First-principles data

Crystal; Symmetry; Method; Average volume per atom [Å^3/atom]
AlAuSr2; No. 160; HSE06 hybrid DFT; 36.3